SbTaO₄ (Cmmm, No. 65)
functional: PBEsol
mean electron effective mass: 0.41 m_e

Ruddlesden-Popper Sr₂SnO₄ (I4/mmm, No. 139), -2% (001) biaxial strain
functional: PBEsol
mean electron effective mass: 0.35 m_e

ordered W₀.₅Mo₀.₅Se₂ (Pmmn, No. 59), +1% (010) biaxial strain
functional: PBE
remark: doubtful: the k-points may have missed a band edge, or a crossing of bands
mean electron effective mass: 0.80 m_e

ordered WSe₁.₅Te₀.₅ (P3m1, No. 156), -3% [112̄0] uniaxial strain, lateral dimensions fixed
functional: rev-vdW-DF2
remark: doubtful
mean electron effective mass: 0.43 m_e